DFT results

crystal, system, functional, remark, Zn IAO charge (ground state) [e]
amorphous HfO2 on amorphous In3GaZn2O8, Zn atom (bonded to 3 O at 1.86 to 1.92 Å; 1.3 Å from the defect's centre; 1.5 Å into the amorphous In3GaZn2O8 from the interface) at an O vacancy with added 2 H (charge +4; 0.3 Å into the amorphous In3GaZn2O8 from the interface) in a stack, HSE06, one small model of the interface; includes a wider rearrangement of the stack; the passivant doesn't stay bonded at the defect, 1.49
amorphous Al2O3/amorphous InGaZnO4 heterostructure, Zn atom (bonded to 4 O at 1.96 to 2.07 Å; 2.4 Å from the defect's centre; 6.9 Å into the amorphous InGaZnO4 from the interface) at an O vacancy with added F (charge +1; 6.0 Å into the amorphous InGaZnO4 from the interface) in a stack, HSE06, one small model of the interface; includes a wider rearrangement of the stack, 1.53
amorphous Al2O3/amorphous In3GaZn2O8 heterostructure, Zn atom (bonded to 3 O at 1.99 to 2.12 Å and 1 Zn at 2.48 Å; 2.0 Å from the defect's centre; 7.3 Å into the amorphous In3GaZn2O8 from the other interface) at an O vacancy (charge 0; 6.8 Å into the amorphous In3GaZn2O8 from the interface) in a stack, HSE06, one small model of the interface; includes a wider rearrangement of the stack; atoms move off their sites, 1.15